First-principles data

## ordered Ba₀.₂₅Ca₀.₇₅ZnGe in C2/m, monoclinic
r²SCAN results
cell volume per atom: 23.2 Å³ per atom

## GaSi5 in P-3m1
GGA-PBEsol results
cell volume per atom: 14.7 Å³ per atom